Simulation summary

| Formula | Case | Functional | Remark | ¹⁷O quadrupolar coupling constant C_Q [MHz] |
|---|---|---|---|---|
| low-density amorphous InGaZnO$_{4}$ (4.75 g/cm³) | O atom (bonded to 1 In, 2 Ga and 1 Zn at 1.83 to 2.35 Å), sample 7, generated by quenching, no defect introduced | LAK on r2SCAN geometries | such values missed their lab check; a learned potential made the glass | -3.57 |